DFT results

Within GGA-PBE, Cu1 Ni1 Se2 in P3m1 is found to have a near-Fermi-level density of states (DOS, window half-width ≈ 0.2 eV) of 0.990 states/eV per atom and an average Fermi velocity of 3.654 10⁵ m/s.

Within BLYP, La3 Sc1 in Imm2 (+1.2% uniaxial strain along [010]) (remark: doubtful: the average over energy may be far from the value at the Fermi level itself, and can even change the other way) is found to have a near-Fermi-level density of states (DOS, window half-width ≈ 0.2 eV) of 1.889 states/eV per atom.

PbSi4C3Ge2 in R3m was studied in r²SCAN, where its near-Fermi-level density of states (DOS, window half-width ≈ 0.2 eV) equals 0.212 states/eV per atom.

Within GGA-PBEsol, Na2CrO2 in Immm is found to have a near-Fermi-level density of states (DOS, window half-width ≈ 0.2 eV) of 0.596 states/eV per atom, a degree of spin polarisation around E_F of 77.95 % and a largest on-site spin moment of 3.124 Bohr magnetons.

Within DFT-LDA, Co1 Ni1 Si2 in Pmn21 (+2.25% shear strain between [001] and [010]) is found to have a near-Fermi-level density of states (DOS, window half-width ≈ 0.2 eV) of 0.322 states/eV per atom, a strain energy E_s of 2.931 meV/atom and a σ_shear of 3.670 GPa.

Within GGA-PBEsol, Ba2 Nb1 O6 V1 in P4/mmm is found to have a near-Fermi-level density of states (DOS, window half-width ≈ 0.2 eV) of 0.289 states/eV per atom and a degree of spin polarisation around E_F of 38.93 %.

Within LAK, HfZrNbN3 in Imm2 (+2% uniaxial strain along [100]) is found to have a near-Fermi-level density of states (DOS, window half-width ≈ 0.2 eV) of 0.301 states/eV per atom.

PtGe (platinum monogermanide) in F-43m (on the lattice of SnGe) was studied in GGA-PBEsol, where its near-Fermi-level density of states (DOS, window half-width ≈ 0.2 eV) equals 0.577 states/eV per atom, its average Fermi velocity equals 6.865 10⁵ m/s, its Voigt–Reuss–Hill shear modulus equals 11.22 GPa, its polycrystalline Young's modulus (Hill) equals 25.62 GPa, its elastic stiffness c11 equals 29.54 GPa and its elastic stiffness c12 equals 3.10 GPa.

C1 Mn2 Re1 Sn1 in P4/mmm (-0.5% biaxial strain in the (001) plane) was studied in GGA-PBE, where its near-Fermi-level density of states (DOS, window half-width ≈ 0.2 eV) equals 0.551 states/eV per atom, its degree of spin polarisation around E_F equals -25.46 % and its largest on-site spin moment equals 1.366 Bohr magnetons.

Within r²SCAN, Co3 Ge1 Pd1 Si3 in R3 is found to have a near-Fermi-level density of states (DOS, window half-width ≈ 0.2 eV) of 0.426 states/eV per atom.

Within r²SCAN, Ni4GeSi in P-6m2 is found to have a near-Fermi-level density of states (DOS, window half-width ≈ 0.2 eV) of 0.553 states/eV per atom.

NbWSe3Te in P3m1 was studied in DFT-LDA, where its near-Fermi-level density of states (DOS, window half-width ≈ 0.2 eV) equals 0.678 states/eV per atom.

Within r²SCAN, LaNi4Zn in P-6m2 is found to have a near-Fermi-level density of states (DOS, window half-width ≈ 0.2 eV) of 0.686 states/eV per atom.

FeCoNi2 in Pmma (+1.6% biaxial strain in the (001) plane) was studied in GGA-PBEsol, where its near-Fermi-level density of states (DOS, window half-width ≈ 0.2 eV) equals 0.740 states/eV per atom, its degree of spin polarisation around E_F equals -54.94 %, its largest on-site spin moment equals 2.712 Bohr magnetons and its avg. in-plane stress (+ = tension) equals 6.857 GPa.

Ag1 B2 C2 Li1 in P-3m1 was studied in r²SCAN, where its near-Fermi-level density of states (DOS, window half-width ≈ 0.2 eV) equals 0.054 states/eV per atom.

Within GGA-PBEsol, TaN (tantalum nitride) in P63mc is found to have a near-Fermi-level density of states (DOS, window half-width ≈ 0.2 eV) of 0.212 states/eV per atom.